Compound, Space group, Functional, Result
Mg-Pd-Ga compound MgPdGa5, P4/mmm, r²SCAN, interband imaginary permittivity ε″ at 0.5 eV 86; interband imaginary permittivity ε″ at 0.75 eV 80; interband imaginary permittivity ε″ at 1 eV 60; interband imaginary permittivity ε″ at 1.25 eV 53; interband imaginary permittivity ε″ at 1.5 eV 45; interband imaginary permittivity ε″ at 2 eV 23
La3Ni2Ge3, Cmcm, r²SCAN, interband imaginary permittivity ε″ at 3 eV 13; interband imaginary permittivity ε″ at 5 eV 9.2
calcium yttrium sulfide (Ca4YS5), I4/mmm, r²SCAN, interband imaginary permittivity ε″ at 3 eV 0.08; interband imaginary permittivity ε″ at 5 eV 4.4
TaNi2Te2Se, P21/m, r2SCAN+rVV10, interband imaginary permittivity ε″ at 0.5 eV 21; interband imaginary permittivity ε″ at 0.75 eV 11; interband imaginary permittivity ε″ at 1 eV 8.1; interband imaginary permittivity ε″ at 1.25 eV 9.1; interband imaginary permittivity ε″ at 1.5 eV 9.8; interband imaginary permittivity ε″ at 2 eV 12
Mo-Ir-Ga compound MoIrGa, I4mm, r²SCAN, interband imaginary permittivity ε″ at 3 eV 26; interband imaginary permittivity ε″ at 5 eV 12
YAu2Al, R-3m, r²SCAN, interband imaginary permittivity ε″ at 0.5 eV 60; interband imaginary permittivity ε″ at 0.75 eV 36; interband imaginary permittivity ε″ at 1 eV 23; interband imaginary permittivity ε″ at 1.25 eV 16; interband imaginary permittivity ε″ at 1.5 eV 10; interband imaginary permittivity ε″ at 2 eV 7.6
Hf-Ni-Pd compound HfNiPd2, P4/mmm, r²SCAN, interband imaginary permittivity ε″ at 0.5 eV 0.25; interband imaginary permittivity ε″ at 0.75 eV 1.9; interband imaginary permittivity ε″ at 1 eV 8.7; interband imaginary permittivity ε″ at 1.25 eV 13; interband imaginary permittivity ε″ at 1.5 eV 19; interband imaginary permittivity ε″ at 2 eV 50
scandium gold antimonide (Sc5Au2Sb), I4/mcm, r²SCAN, interband imaginary permittivity ε″ at 3 eV 11; interband imaginary permittivity ε″ at 5 eV 6.5
Ti-Ta-Ru compound TiTa2Ru3, P4/mmm, r²SCAN, interband imaginary permittivity ε″ at 0.5 eV 51; interband imaginary permittivity ε″ at 0.75 eV 39; interband imaginary permittivity ε″ at 1 eV 27; interband imaginary permittivity ε″ at 1.25 eV 17; interband imaginary permittivity ε″ at 1.5 eV 16; interband imaginary permittivity ε″ at 2 eV 21
titanium tin nitride (Ti2SnN), R3m, r²SCAN, interband imaginary permittivity ε″ at 3 eV 13; interband imaginary permittivity ε″ at 5 eV 12
Sr6Ag5Zn, Cmmm, r²SCAN, interband imaginary permittivity ε″ at 3 eV 6.3; interband imaginary permittivity ε″ at 5 eV 3.7
Ta4BP, P4/mcc, r²SCAN, interband imaginary permittivity ε″ at 0.5 eV 59; interband imaginary permittivity ε″ at 0.75 eV 47; interband imaginary permittivity ε″ at 1 eV 43; interband imaginary permittivity ε″ at 1.25 eV 37; interband imaginary permittivity ε″ at 1.5 eV 33; interband imaginary permittivity ε″ at 2 eV 24